Calculated properties

U₂CoC₂H (Immm) / DFT-r2SCAN / heat of formation: -0.3 eV atom⁻¹
SrAgTaS₄ (P2₁/m) / DFT-HSE06 / calculated band-gap energy: 2.9 eV
RhIr₂B₂ (P2₁/m) / DFT-r2SCAN / d_NN(Rh–B): 2.11 Å / distance between nearest boron atoms: 2.14 Å / d_NN(Ir–B): 2.16 Å
KHgRhF6 (Imma) / DFT-r2SCAN / d_NN(Rh–F): 1.97 Å / d_NN(Hg–F): 2.22 Å / d_NN(K–F): 2.77 Å
Cu6VWSe8 (F-43m) / DFT-r2SCAN / E_hull: 25 meV per atom / E_coh: 3.95 eV atom⁻¹ / volumetric mass density: 5.84 g/cm^3 / heat of formation with spin-orbit effects included: -0.435 eV atom⁻¹
CoS (P4/nmm) / r2SCAN+rVV10 / Co 3d contribution to N(E_F) in states per eV per Co atom: 0.67 / S 3p contribution to N(E_F) in states per eV per S atom: 0.34
Bi₂NiInO₆ (Pc) / r2SCAN+U / electron effective mass at 14° from the a axis: 3.1 mₑ / electron effective mass m_e* at 14° from the (001) normal: 4.3 mₑ / electron effective mass along b: 7.9 mₑ
ZrIrSn (F-43m) / DFT-r2SCAN / CIELAB lightness L*: 72 / CIELAB a*: -5 / CIELAB b* (+ yellow, − blue): -9 / chroma in the CIE L*a*b* colour space: 11
TaPt₆Cu₅ (Cmmm) / DFT-r2SCAN / V/N: 14 Å^3/atom
SnTaF₇ (P2₁/m) / DFT-r2SCAN / 5s-projected electron count per Sn site in the occupied bands: 1.8 / barycentre of the filled part of the Sn 5s band referenced to the valence band edge E_v: -2.30 eV / 5p-projected electron count per Sn site in the occupied bands: 0.7 / barycentre of the filled part of the Sn 5p band referenced to the valence band edge E_v: -3.92 eV / 5d-projected electron count per Ta site in the occupied bands: 2.0 / barycentre of the filled part of the Ta 5d band referenced to the valence band edge E_v: -5.19 eV
Ti₅Ga₂Sn (I4/mcm) / DFT-r2SCAN / magnetic moment: 0.6 μ_B/atom
SrPd4B (Pnma) / DFT-r2SCAN / electronic DOS at the Fermi energy: 0.27 per eV per atom
FeZr₃F₁₅ (R-3c) / r2SCAN+U / m_e* (DOS): 31 mₑ / CB effective density of states at 300 K: 4.4e+21 cm⁻³ / splitting between the lowest CB and the next like-spin CB: 0.00 eV / opposite-spin CB edge relative to the overall CB minimum: 1.85 eV / m_h*: 10 mₑ / DOS effective mass m*_DOS (holes): 14 mₑ
Cs₃PdPb₄ (Pmmn) / DFT-r2SCAN / 6p-projected electron count per Pb site in the occupied bands: 2.7 / occupied Pb 6p band centre relative to E_F: -1.40 eV
Ba₂Au₂Sb (C2/m) / r2SCAN+rVV10 / optical reflectivity R at 450 nm: 41 % / optical reflectivity R at 550 nm: 40 % / optical reflectivity R at 633 nm: 39 % / optical reflectivity R at 650 nm: 40 %
LaY₃Ag₄ (P4/mmm) / DFT-r2SCAN / Drude plasma energy ħΩ_p: 4.61 eV / square root of the mean-square Fermi velocity: 5.69 ×10⁵ m/s / resistivity–mean free path product (ρλ): 13.5 ×10⁻¹⁶ Ω m² / minimum plasma energy ħω_p: 4.01 eV / ħω_p (max): 4.88 eV / figure of merit ρλ along the optimal transport axis: 11.9 ×10⁻¹⁶ Ω m²
Y₃Mg₄Pd₄ (Immm) / DFT-r2SCAN (remark: metallic, and in good metals electrons carry most of the heat) / K/G: 3.86 / speed of sound (longitudinal): 4.23 km/s / transverse sound velocity: 1.85 km/s / mean sound velocity v_m: 2.09 km/s / Debye temperature T_D: 226 K / κ_min: 0.58 W/m-K
Y₁₀Si₃Se₇ (C2/m) / DFT-r2SCAN (remark: metallic, and in good metals electrons carry most of the heat) / K/G: 1.51 / speed of sound (longitudinal): 5.29 km/s / transverse sound velocity: 3.13 km/s / mean sound velocity v_m: 3.47 km/s / Debye temperature T_D: 356 K / κ_min: 0.76 W/m-K
Ca₂MgCrN₄ (Pmn2₁) / DFT-HSE06 / calculated minimum vertical gap between the valence and conduction bands: 2.67 eV / calculated fundamental gap including spin–orbit effects: 2.64 eV
CaRh₂In (P4/mmm) / DFT-r2SCAN / optical reflectivity R at 450 nm: 47 % / optical reflectivity R at 550 nm: 53 % / optical reflectivity R at 633 nm: 58 % / optical reflectivity R at 650 nm: 59 %
Ti6VO12 (P-1) / r2SCAN+U / shear modulus G: 84.1 GPa / E-modulus: 222 GPa / Poisson's ratio (μ): 0.32 / volumetric mass density: 4.54 g/cm^3 / modulus of hydrostatic compression: 204 GPa / universal elastic anisotropy index: 0.78
Ag₃FeBr₂F₆ (C2) / r2SCAN+U / Ag 4d contribution to N(E_F) in states per eV per Ag atom: 0.63 / Fe 3d contribution to N(E_F) in states per eV per Fe atom: 0.092 / Br 4p contribution to N(E_F) in states per eV per Br atom: 0.64 / F 2p contribution to N(E_F) in states per eV per F atom: 0.16
Ga2SbP (I-42d) / DFT-r2SCAN / E_hull: 37 meV per atom / E_coh: 3.25 eV atom⁻¹ / volumetric mass density: 5.03 g/cm^3 / heat of formation with spin-orbit effects included: -0.343 eV atom⁻¹
Rb₃Tl₂S₄ (C2/c) / r2SCAN+rVV10 / calculated band-gap energy: 0.0 eV